According to a mean-field microkinetic model on r²SCAN+rVV10//rev-vdW-DF2 (worse than guessing on published processes), thermal ALD of HfSi on Si-terminated HfSi(210) (axes b < c < a) from Hf(CH3O)(MeCp)2(CH3), then SiHCl3, then H2 (doses: 10 Pa for 2 s then 100 Pa for 10 s then 100 Pa for 10 s, with 5 s purges) (remark: this model missed its lab check; the model has no sink for the precursor's carbon, so any that stays limits growth; some by-products' volatility is assumed; no growth of HfSi, with solid HfO2 favoured; that may be false, as this functional puts deposition too far uphill) has a net Hf gain per ALD cycle at a substrate temperature of 400 °C of 0.00 atoms/nm² and a net Si gain per ALD cycle at a substrate temperature of 400 °C of 0.00 atoms/nm².